First-principles data

3-hexyne adsorbed on Si(100)-(2×1), with one H on each dimer atom (coverage 0.85 per nm², intact) was studied in r2SCAN+rVV10 (remark: at best metastable, as a reacted form is lower in r2SCAN+rVV10), where its E_def,surf equals 0.00 eV, its E_def(adsorbate) equals 0.00 eV, its adsorbate-surface interaction energy E_int at the adsorbed geometry equals -0.36 eV and its nonlocal correlation contribution to the adsorption energy (dispersion) equals -0.29 eV.

N_O point defect close to the interface of amorphous HfO2 on amorphous InGaZn4O7 (6.7 angstroms inside the InGaZn4O7 (amorphous) from interface 1) was studied in r²SCAN (remark: one site in one model; a metastable level in HSE06; the glass itself may hold the carrier; includes a wider rearrangement of the stack; the same calculation in HSE06 missed its lab check), where its (+1/0) charge transition level above the VBM of amorphous InGaZn4O7 equals 0.70 eV.

Within a collision-limit estimate on ωB97M-V//PBE0-D3(BJ), the gas-phase reaction Si(NMe2)3(NEt2) → Si(NMe2)3 + NEt2 (remark: not checked against measurements) is found to have an upper-bound log10 k(p→∞) at 200 °C, with k in s⁻¹ of -24.6, an upper-bound log10 k(p→∞) at 300 °C, with k in s⁻¹ of -16.6 and an upper-bound log10 k(p→∞) at 400 °C, with k in s⁻¹ of -11.0.

The reaction O-H* + AlMe2(OiPr) → O-AlMe(OiPr)* + CH4 (first ligand exchange) on hydroxylated α-Al2O3(0001) with 15.3 bridging OH/nm² (1.37 nm² surface cell) was studied in transition-state theory on r2SCAN+rVV10 (remark: this method missed its lab check on barriers), where its log10 k_ads→TS (k in s⁻¹) at 100 °C equals 3.4, its log10 k_ads→TS (k in s⁻¹) at 200 °C equals 5.3, its log10 k_ads→TS (k in s⁻¹) at 300 °C equals 6.5 and its log10 k_ads→TS (k in s⁻¹) at 400 °C equals 7.4.